Computed values

boron monoselenide in R3̄m, +2% (0001) biaxial strain
functional: MACE-MPA-0+D3(BJ) (machine-learned potential)
energy relative to the unstrained cell: 9.099 meV/atom
mean in-plane stress, positive in tension: 3.772 GPa